Simulation summary

At the r2SCAN+U level, monoclinic CaCr₃O(PO₄)₃ (P2₁/m) shows an electron m* (∥ a) of 1.4 m_0 and a b-axis electron effective mass of 7.8 m_0.
According to r2SCAN+rVV10, orthorhombic Cs₂HgI (Cmcm) has a first-neighbor distance r(Hg–Hg) of 3.04 Å and a NN Cs–I separation of 3.78 Å.
According to r²SCAN, tetragonal BaRhSn₃ (I4mm) has a barium 5p occupation number per atom of 6.0, a centre of gravity of the occupied Ba 5p states with respect to the Fermi energy of -13.53 eV, a rhodium 4d occupation number per atom of 8.6, a centre of gravity of the occupied Rh 4d states with respect to the Fermi energy of -2.27 eV, a tin 5s occupation number per atom of 1.5 and a centre of gravity of the occupied Sn 5s states with respect to the Fermi energy of -7.10 eV.
According to r2SCAN+rVV10, trigonal chromium selenide bromide (P3m1) has an average atomic basin volume of chromium from Bader analysis of 10.6 Å^3, an average atomic basin volume of selenium from Bader analysis of 29.4 Å^3 and an average atomic basin volume of bromine from Bader analysis of 29.4 Å^3.
At the r2SCAN+rVV10 level, orthorhombic In₅SnBi₂ (Pbam) shows a 400–700 nm absorption cross section per volume of a sphere in water in the small-particle limit of 6.1 μm²/μm³ and a 700–1350 nm absorption cross section per volume of a sphere in water in the small-particle limit of 1.5 μm²/μm³.
According to r²SCAN, orthorhombic barium titanium sulfide (Cmc2₁) has a formation enthalpy of -1.95 eV per atom.
At the r²SCAN level, Ru-99 Mossbauer data on orthorhombic TaRuRhPt (Pmmm) shows a Ru isomer shift relative to Ru metal of -0.16 mm/s, an eQV_zz(Ru) of -0.26 mm/s, a Vzz at the Ru nucleus of -3.40 ×10²¹ V/m² and an asymmetry parameter of the electric field gradient at Ru of 0.04.
At the r²SCAN level, NbMn2Rh3 (Cmmm) shows a Vzz at the Nb nucleus of -0.93 ×10²¹ V/m², an asymmetry parameter of the electric field gradient at Nb of 0.53, a magnitude of e²qQ/h at the Nb site of 7.22 MHz and a maximum niobium nuclear quadrupole resonance (NQR) frequency of 1.18 MHz.
At the r²SCAN level, monoclinic K₃Ca₂NpO₆ (C2/m) shows a magnetic moment of 0.17 μB per atom.
At the r²SCAN level, Co6GeSi (P4/mmm) shows a first-neighbor distance r(Co–Co) of 2.41 Å, a NN Co–Si separation of 2.41 Å and a NN Co–Ge separation of 2.47 Å.
At the r²SCAN level, NdPtGe2 (Immm) shows a color coordinate L* of 75, an a* value of -1, a CIELAB b* of 0.00 and a C*ab of 1.
At the HSE level, triclinic C₂₂H₃₄O₄ (P-1) shows a calculated bandgap energy of 5.94 eV.
At the r2SCAN+rVV10 level, triclinic C₂₀H₂₄N₂O₆S₂ (P-1) shows a mean Bader charge on carbon atoms of 0.12 e, a mean Bader charge on hydrogen atoms of 0.09 e, a mean Bader charge on oxygen atoms of -1.33 e, a mean Bader charge on nitrogen atoms of -1.45 e and a mean Bader charge on sulfur atoms of 3.13 e.
According to r2SCAN+U, orthorhombic NiGaAlO₄ (Imma) has a conduction-band density-of-states effective mass of 0.35 m_0, a 300 K effective density of conduction-band states NC of 5.1e+18 cm⁻³, a separation between the lowest conduction band and the next one of the same spin of 1.14 eV, a hole effective mass mh* of 2.4 m_0, a valence band DOS mass of 5.1 m_0 and a valence band effective density of states Nv at 300 K of 2.9e+20 cm⁻³.
At the r2SCAN+rVV10 shifted to the HSE06 gap level, Zn2P2Se6 (C2/m) shows a refractive index at 589 nm normal to the ab plane of 2.57, a n (E ∥ b, λ = 589 nm) of 3.21 and an a-axis refractive index at 589 nm of 3.21.
At the r²SCAN level, tetragonal MnPt₂Au (P4/mmm) shows a NN Mn–Pt separation of 2.80 Å and a NN Pt–Au separation of 2.80 Å.
At the HSE level, orthorhombic CaZnSiO₄ (Cmcm) shows a calculated bandgap energy of 4.89 eV.
At the r²SCAN level, trigonal YMg₂As₂ (P-3m1) shows an average atomic basin volume of yttrium from Bader analysis of 17.2 Å^3, an average atomic basin volume of magnesium from Bader analysis of 6.5 Å^3 and an average atomic basin volume of arsenic from Bader analysis of 40.5 Å^3.
According to r2SCAN+rVV10, C6H16Cl2CuN8O2S2 (P21/c) has an average atomic basin volume of copper from Bader analysis of 11.1 Å^3, an average atomic basin volume of carbon from Bader analysis of 7.8 Å^3, an average atomic basin volume of oxygen from Bader analysis of 19.8 Å^3, an average atomic basin volume of nitrogen from Bader analysis of 12.0 Å^3, an average atomic basin volume of hydrogen from Bader analysis of 3.8 Å^3 and an average atomic basin volume of sulfur from Bader analysis of 28.0 Å^3.
According to r²SCAN, tetragonal Mg₂Rh₅AuB₂ (P4/mbm) has a density of states at the Fermi energy including spin-orbit interaction of 0.40 per eV per atom.
According to r²SCAN, IrSbAs (P21/c) has a band gap pressure coefficient of 23.6 meV/GPa, a calculated dE_g/d ln V of -3.51 eV, a calculated dE_g^dir/d ln V of -3.76 eV and a K of 149 GPa.
At the r²SCAN level, tetragonal Ba₂Pd₄Ge₃As (P-4m2) shows a ħω_p (intraband, unscreened) of 3.90 eV, a lowest principal unscreened plasma frequency of 2.34 eV, a lowest volume plasmon energy Ep of 12.32 eV, a −Re(ε)/Im(ε) at a wavelength of 633 nm of 0.69, a solar absorptivity of the opaque material of 39 % and a daylight transmittance of a 10 nm film of 43 %.
At the r²SCAN level, tetragonal Ca₂ScRh₅B₂ (P4/mbm) shows a spectral extent of optical hyperbolicity of 0.00 eV and a mean interband ε″ (800–2500 nm) of 32.
According to r²SCAN, orthorhombic La₃RhAg (Pnma) has a lanthanum 5d occupation number per atom of 2.2, a centre of gravity of the occupied La 5d states with respect to the Fermi energy of -1.67 eV, a lanthanum 4f occupation number per atom of 0.2, a centre of gravity of the occupied La 4f states with respect to the Fermi energy of -1.93 eV, a rhodium 4d occupation number per atom of 8.2 and a centre of gravity of the occupied Rh 4d states with respect to the Fermi energy of -2.86 eV.
At the r²SCAN level, tetragonal Zr₂Ti₅Co₂Zn (P4/mbm) shows a μ_0M_s of 0.044 T and a spin polarization of the density of states at the Fermi level of -8 %.
At the r2SCAN+rVV10 level, triclinic Li₂ThSnBr₈ (P-1) shows a valence-band hole effective mass at an angle of 4° to c of 0.69 m_0, a hole effective mass at 12° from [110] of 3.9 m_0 and a hole effective mass at 15° from [1−10] of 9.2 m_0.
According to r²SCAN, Co₂CrIn Heusler alloy has a second-order elastic constant C11 of 174 GPa, a second-order elastic constant C12 of 107 GPa and a second-order elastic constant C44 of 112 GPa.
According to r²SCAN, tetragonal La₂CoAuC (P4/mmm) has a Re εr at 633 nm wavelength of -3.1 and a dielectric loss factor ε″ at 633 nm wavelength of 17.
At the HSE level, orthorhombic CsRb₂CaCl₅ (Immm) shows a calculated bandgap energy of 6.06 eV.
According to r²SCAN, orthorhombic Sc₁₂FeIn₃ (Cmmm) has a NN Sc–Fe separation of 2.97 Å, a first-neighbor distance r(Sc–Sc) of 2.98 Å and a NN Sc–In separation of 3.16 Å.
At the r²SCAN level, tetragonal Ca122 (I4/mmm) shows an incompressibility of 62 GPa.
At the HSE level, CsSrVI6 (C2) shows a magnitude of the largest V magnetic moment within atomic spheres of 1.99 μ_B.